DFT results

DFT (PBE) gives Ga3LiNa2S3Se3 in P31m (P31m order with 67% unlike pairs) a volume of 20.1 Å³/atom. r2SCAN meta-GGA gives Hf2TaNbC4 in C2/m (-1.5% biaxial strain in the (001) plane) a longest distance from Ta to its first shell of neighbours of 2.251 Å and a strain normal to the (001) plane of 0.741 %. DFT (PBEsol) predicts that GeC3Si6 in Cm (-1% biaxial strain in the (001) plane) has a volume of 13.9 Å³/atom. SCAN predicts that an isolated sheet of tungsten ditelluride has a theoretical band gap of 1.19 eV. DFT (PBEsol) gives ZnMgTe2 in P3m1 (-1.6% biaxial strain in the (0001) plane) an energy relative to the unstrained cell of 4.045 meV/atom and a mean in-plane stress, positive in tension of -1.300 GPa. DFT (PBEsol) gives BaB2ZrO6 in R-3 a lattice constant a of 5.172 Å, a lattice constant c of 16.86 Å, a density of 4.414 g/cm³, a mean distance to the nearest neighbour of 1.587 Å, a shortest distance from Zr to its first shell of neighbours of 2.080 Å and a longest distance from Zr to its first shell of neighbours of 2.080 Å. DFT (PBEsol) predicts that ZrY2O5 in C2/c (+2.25% biaxial strain in the (001) plane, other dimensions held) has a mean distance to the nearest neighbour of 2.144 Å, a shortest distance from Zr to its first shell of neighbours of 2.112 Å and a longest distance from Zr to its first shell of neighbours of 2.173 Å. DFT (PBEsol) gives ZrNbSr2O6 in P4/mmm (at 10 GPa) a density of states within about 0.2 eV of the Fermi level of 0.193 states/eV per atom.